crystal; space group; system; method; remark; result; observed
InGa6As7; R3; -; DFT-PBEsol; -; volume 23.4 Å³/atom; -
orthorhombic lanthanum orthotantalate; -; +0.75% shear strain between [001] and [100]; DFT-HSE06; -; "calculated smallest direct gap 5.098 eV; energy relative to the unstrained cell 0.250 meV/atom; shear stress 0.789 GPa"; -
cadmium thioindate (CdIn2S4); R-3m, rhombohedral; on the lattice of CdBi2S4; r2SCAN+D3(BJ); -; electron effective mass 0.38 m_e; unstrained CdIn2S4 (Fd-3m): electron mass = 0.17 m_e (Faraday effect)
VFe3; I4/mmm; -; r2SCAN+rVV10; doubtful; formation energy -0.02 eV/atom; -
ordered MgS0.25Se0.25Te0.5; P-4m2, tetragonal; -; DFT-PBEsol; without LO-TO splitting; highest zone-center phonon 326 cm-1; -
MoCo7; Pmmm; -; DFT-r2SCAN; -; "density of states within about 0.2 eV of the Fermi level 0.759 states/eV per atom; spin polarisation near the Fermi level -34.98 %; largest spin moment on one atom 1.964 μB"; -
ordered Mg0.25Cd0.25Hg0.5Se; R3m, rhombohedral; R3m order with 10% unlike pairs; N12; doubtful: it includes the strain energy of another functional's geometry; energy relative to the R3m order with 20% unlike pairs -0.958 meV/atom; -
Sr3Sb2O8; R-3m; +2% biaxial strain in the (0001) plane, other dimensions held; GW (G₀W₀@r2SCAN); -; calculated band gap 4.94 eV; -
Cd4AsSe2I; Aem2; -; MACE-MPA-0+D3(BJ) (machine-learned potential); -; "transverse speed of sound in a polycrystal 1.305 km/s; elastic Debye temperature 139.6 K"; -
Hf4NbGa3; I4/mmm; on the lattice of Ti4NbGa3; SG4; -; "reflectance at 589 nm 62.05 %; refractive index at 589 nm 4.707; extinction coefficient at 589 nm 4.129; refractive index at 193 nm 1.478; extinction coefficient at 193 nm 2.259"; -
DyCuNiGe2; I-4m2, tetragonal; -1.5% uniaxial strain along [100]; DFT-PBEsol; -; magnetic moment 0.95 μB/atom; -
Co2BO3F; R-3c, rhombohedral; -; DFT-r2SCAN; not the ground state; formation energy -1.85 eV/atom; -
Cs2HfBr5I; I4mm, tetragonal; +2% biaxial strain in the (110) plane; sX-LDA; -; calculated smallest direct gap 3.344 eV; -
Cu2FeAlO4; P-31m; -; DFT-PBEsol; -; "density of states within about 0.4 eV of the Fermi level 0.400 states/eV per atom; spin polarisation near the Fermi level -93.95 %; largest spin moment on one atom 0.998 μB"; -
FeSi-type chromium monogermanide; -; -; DFT (LDA); -; "density of states within about 0.2 eV of the Fermi level 0.942 states/eV per atom; spin polarisation near the Fermi level 34.63 %; largest spin moment on one atom 0.891 μB"; -
Mg2Al2FeS6; C2/m, monoclinic; -; DFT-r2SCAN; -; "density of states within about 0.4 eV of the Fermi level 0.235 states/eV per atom; spin polarisation near the Fermi level -99.76 %; largest spin moment on one atom 3.490 μB"; -
wurtzite-kesterite Ag2ZnSiS4; -; -; PBEsol+D3; -; electron effective mass 0.20 m_e; -
Sn2Sb2O7; C2/m, monoclinic; -; DFT-PBEsol; -; calculated band gap 0.00 eV; -
LiO2Br; P4_2/ncm, tetragonal; -1.2% biaxial strain in the (001) plane; r2SCAN-L; -; calculated smallest direct gap 1.718 eV; -
AgInSe2; P42/m; -; DFT-HSE06; -; calculated band gap 3.21 eV; AgInSe2 (chalcopyrite, I-42d): band gap = 1.24 eV (direct)
Fe6CoNi; P-6m2, hexagonal; -; LDA (VWN); doubtful; spin polarisation near the Fermi level -23.87 %; -
In2B2Al3As7; R3m; -; DFT-r2SCAN; -; volume 21.9 Å³/atom; -
LaPt2Zn2; I4/mmm, tetragonal; -; DFT (LDA); -; density of states within about 0.2 eV of the Fermi level 0.447 states/eV per atom; -
PtCoPb2O6; R-3; -; PET-OMat-S (machine-learned potential); without LO-TO splitting; highest zone-center phonon 585 cm-1; -